r2SCAN gives a Na substitutional on In in indium phosphide (InP) (overall spin moment 1 μB when the defect charge is -1, 0 μB when it is -2) (remark: from an extrapolated curve; such values missed their lab check) a reorganisation energy λ for q = -1, starting at the q = -2 equilibrium geometry of 0.11 eV and a Huang–Rhys factor in charge state -1, starting from the geometry of charge state -2 of 11. RPBE//rev-vdW-DF2 gives Cl transfer to the surface (SiH3Cl* → SiH3* + Cl*) on the Si-terminated NbSi2(10-12) slab with a preadsorbed I layer of 5.2 atoms nm⁻² (in-plane cell area 1.53 nm²) (remark: the saddle has no imaginary mode on a rigid slab; the surface itself rearranges; the layer rearranges into a higher form than its reference, and a lower one may exist; it binds differently on the clean surface) a transition-state energy relative to that on the clean surface, both referenced to the gas phase of 0.87 eV. r²SCAN with semicore states gives an O atom (bonded to 2 Ga and 1 Zn at 1.83 to 1.93 Å) (the lower in coupling of 2 such) in amorphous GaZnO_x (Ga/Zn = 2/1) (quenched structure 8, no defects) (remark: such values missed their lab check; a learned potential made the glass) a ¹⁷O quadrupole coupling C_Q (eQV_zz/h) of 4.73 MHz. LAK on r²SCAN geometries gives an O atom (bonded to 4 In; 3.32 Å from the defect) at interstitial H (charge +1; as a hydroxyl; nearest metals In at 2.5 Å, In at 2.6 Å, In at 2.7 Å, In at 2.8 Å and In at 3.2 Å) in amorphous InZnO_x (In/Zn = 5/1) (remark: such values missed their lab check; a learned potential made the glass) a ¹⁷O quadrupole coupling C_Q (eQV_zz/h) of 1.37 MHz. rev-vdW-DF2//r²SCAN+rVV10 predicts that the ligand transfer F* + TiCl4 → Cl* + TiFCl3, which hands Cl to the added Al atom (originally bonded to 5 F; already with 2 Cl in place of as many F) on α-AlF3(01-12) carrying one AlF3 adspecies (surface area of 1.92 nm² per cell) (remark: not checked against measurements) has an adsorption energy of the unreacted molecule (negative = exothermic) of -1.29 eV. rev-vdW-DF2 gives HCO on C2H5-precovered Ru(10-15) (5.9 C2H5/nm²) (in-plane cell area 1.35 nm²) (remark: the layer rearranges into a higher form than its reference, and a lower one may exist; the layer has a lower arrangement that the search missed; the search may have missed a lower arrangement of the layer) a d_min(C–Ru), adsorbate C to surface Ru of 2.06 angstrom, a d_min(H–Ru), adsorbate H to surface Ru of 1.86 angstrom, a d_min(O–Ru), adsorbate O to surface Ru of 2.19 angstrom, a carbon–hydrogen bond length in the adsorbate of 1.21 angstrom and a carbon–oxygen bond length in the adsorbate of 1.36 angstrom. r²SCAN on HSE06 geometries predicts that an Al vacancy complexed with a Hf substitutional on Al in alpha-alumina (charge -1, spin 1/2, about C1 symmetry, nucleus: Hf with 6 O at 1.89 to 2.23 Å, part of the defect, 7.06 Å from the atom with the most spin) has a Voronoi spin population of the atom of 0.000 electrons. r²SCAN+rVV10 gives the etch step (*Si)2(*SiH)SiI + I2(g) → (*Si)(*SiH)SiI2 + *SiI (I2 breaking the Si-Si back bond) on Si(100)-2×1 with the dangling bond of every dimer atom saturated by one H (simulation cell of 1.18 nm²) (remark: its k-points omit Γ, so the gap may be too wide) a HOMO level of the slab before the etch step (E_vac = 0) of -5.44 eV and a slab LUMO energy vs. vacuum before the reaction step of -3.76 eV. RPBE//rev-vdW-DF2 predicts that the reaction CH2CHCHC* → CHCHCHC* + H* on Ni/Si-terminated NiSi(010) (axes b < a < c) (remark: not checked against measurements; the surface itself rearranges) has a ΔE_r (each adsorbed species calculated separately) of 0.04 eV. r²SCAN on HSE06 geometries predicts that antisite O on the N sublattice complexed with a C substitutional on N in sinoite (disilicon dinitride oxide) (charge +1, spin 1/2, about C1 symmetry, nucleus: Si with 1 O at 1.62 Å, 2 N at 1.71 to 1.73 Å and 1 C at 1.82 Å, 1.82 Å from the atom with the most spin) has a Voronoi spin population of the atom of 0.009 electrons. transition-state theory with Eckart tunneling on PW6B95-D3(BJ)//ωB97X-D3(BJ) gives the reaction of Si(OCH3)4 with HCOOH to form Si(OCH3)3(OCHO) and CH3OH in the gas phase (remark: the same calculation in ωB97M-V missed its lab check on rates) a log₁₀[k_∞(100 °C)/(cm³ molec⁻¹ s⁻¹)] of -21.6, a log₁₀[k_∞(200 °C)/(cm³ molec⁻¹ s⁻¹)] of -20.4, a log₁₀[k_∞(300 °C)/(cm³ molec⁻¹ s⁻¹)] of -19.5 and a log₁₀[k_∞(400 °C)/(cm³ molec⁻¹ s⁻¹)] of -18.8. PBEsol gives the band of the symmetric Hf-Cl stretch of Cl bonded to Hf (mixed with the antisymmetric In-O stretch of OH bonded to three In; one mode per cell) at the reacting site after the step O-H* + HfCl4 → O-HfCl3* + HCl on hydroxylated bixbyite-phase In2O3(111) with 3.4 × 10¹⁴ bridging OH per cm² (in-plane cell area of 1.8 nm²) (remark: not checked against measurements; the product may have lower forms; less sure, as it couples to atoms that were held) a surface-normal component of the infrared intensity per cell of 8.5 km/mol.